At the transition-state theory on ωB97M-V//r2SCAN+rVV10 level, the reaction SiH4(g) + Cl* → SiH3* + HCl(g) (exchange with a surface group; the two bonds swap partners) at a surface Si atom on (2×1) phase of Cl-covered Si(001) (2.36 nm² slab cell) (remark: not checked against measurements; other bonds change too) shows a log10 of the reaction rate per free site in s⁻¹ from the gas at 1 Torr and 400 °C of -11.3, a log10 of the reaction rate per free site in s⁻¹ from the gas at 1 Torr and 600 °C of -8.0, a log10 of the reaction rate per free site in s⁻¹ from the gas at 1 Torr and 800 °C of -5.8 and a log10 of the reaction rate per free site in s⁻¹ from the gas at 1 Torr and 1000 °C of -4.3.
According to transition-state theory on HSE06-D3(BJ)//r2SCAN+rVV10, the etch step (*CH2)SiF2(CH3) + H2O(g) → *CH3 + SiF2(CH3)(OH)(g) (H2O breaking the last Si-C back bond) on α-cristobalite SiO₂(101) slab terminated by 4.9 single Si–OH groups per nm² of surface (periodic slab with a lateral area of 1.63 nm²) (remark: r2SCAN+rVV10 missed its lab check on barriers) has a log10 of the reaction rate per free site in s⁻¹ from the gas phase at 1 Torr and 25 °C of -26.2, a log10 of the reaction rate per free site in s⁻¹ from the gas phase at 1 Torr and 250 °C of -14.4, a log10 of the reaction rate per free site in s⁻¹ from the gas phase at 1 Torr and 600 °C of -8.0, a log₁₀[k(25 °C)/s⁻¹] for reaction from the adsorbed complex of -26.0, a log₁₀[k(250 °C)/s⁻¹] for reaction from the adsorbed complex of -9.7 and a log₁₀[k(600 °C)/s⁻¹] for reaction from the adsorbed complex of -1.0.
At the transition-state theory on HSE06-D3(BJ)//r2SCAN+rVV10 level, the reaction SiH3CH3(g) → SiH2CH3* + H* (dissociative adsorption) at the two atoms of one dimer (bare Ge and bare Ge) on otherwise H-covered Si(001)-2×1 (2.36 nm² cell) (remark: r2SCAN+rVV10 missed its lab check on barriers) shows a log10 of the reaction rate per free site in s⁻¹ from the gas at 1 Torr and 400 °C of 1.6, a log10 of the reaction rate per free site in s⁻¹ from the gas at 1 Torr and 600 °C of 1.7, a log10 of the reaction rate per free site in s⁻¹ from the gas at 1 Torr and 800 °C of 1.8, a log10 of the reaction rate per free site in s⁻¹ from the gas at 1 Torr and 1000 °C of 1.9, a lg(k/s⁻¹), adsorbed state → TS, at 400 °C of 8.1 and a lg(k/s⁻¹), adsorbed state → TS, at 600 °C of 9.0.
At the transition-state theory on ωB97M-V//r2SCAN+rVV10 with a CCSD(T) cluster correction level, the reaction SiH2(g) + CH3* → CH2(SiH3)* (insertion in a surface bond) at a surface C atom at a step's edge on H-precovered 4H-SiC(0001) surface with bilayer steps, bare only where the reaction needs open sites (with an H-terminated C neighbour, 2.62 nm² supercell) (remark: not checked against measurements; a structure isn't fully relaxed) shows a log10 of the reaction rate per free site in s⁻¹ from the gas at 1 Torr and 1100 °C of 0.0, a log10 of the reaction rate per free site in s⁻¹ from the gas at 1 Torr and 1350 °C of 0.5 and a log10 of the reaction rate per free site in s⁻¹ from the gas at 1 Torr and 1600 °C of 0.9.